Simulation summary

I at an interstitial site (I_i) in titanium disilicide (TiSi2) (No. 70) (I takes a site of Si and pushes that atom out, under 1 bar each of HI and H2, if no compound forms) was studied in RPBE on rescaled r2SCAN geometries (remark: not checked against measurements; the small cell strains the interstitial, raising its energy), where its log₁₀ solubility of I (I/host atomic ratio) at 100 °C equals -75.1, its log₁₀ solubility of I (I/host atomic ratio) at 400 °C equals -44.2 and its log₁₀ solubility of I (I/host atomic ratio) at 800 °C equals -29.7.
I at a vacancy trap site in nickel (Ni) (No. 225) (ferromagnetic, vacancies in equilibrium, under 1 bar each of HI and H2, if no compound forms) was studied in PBEsol on rescaled RPBE geometries (remark: not checked against measurements), where its log₁₀ solubility of I (I/host atomic ratio) at 100 °C equals -32.9, its log₁₀ solubility of I (I/host atomic ratio) at 400 °C equals -20.5 and its log₁₀ solubility of I (I/host atomic ratio) at 800 °C equals -14.7.
Within RPBE on rescaled r2SCAN geometries, interstitial I in W (Pm-3n) (under 1 bar each of HI and H2, if no compound forms) (remark: not checked against measurements; the small cell strains the interstitial, raising its energy) is found to have a log₁₀ solubility of I (I/host atomic ratio) at 100 °C of -164.6, a log₁₀ solubility of I (I/host atomic ratio) at 400 °C of -93.6 and a log₁₀ solubility of I (I/host atomic ratio) at 800 °C of -60.6.